At the rev-vdW-DF2 level, AlCl₃I(ads) on Al-terminated CuAl₂(001), θ phase (remark: some starts fell apart, so it may be short-lived) shows a Δφ on adsorption at 1.46 nm² per adsorbate of 0.82 eV and a wavenumber of the stiffest harmonic adsorbate mode of 495 cm^-1. At the r2SCAN+rVV10 level, NH₂/Al(111), clean surface (molecular adsorption, coverage 0.91 nm⁻²) shows a work function shift upon adsorption of -0.43 eV and an absolute value of the Hirshfeld magnetic moment on the adsorbate of 0.00 μ_B. According to r2SCAN+rVV10, SF6 adsorbed on bare Ti(0001) (coverage 0.84 per nm², intact) (remark: the slab's magnetism is unchecked; the slab's magnetism is probably much exaggerated; at best metastable, as a reacted form is lower in r2SCAN+rVV10) has a work function shift upon adsorption of -0.11 eV and an absolute value of the Hirshfeld magnetic moment on the adsorbate of 0.11 μ_B.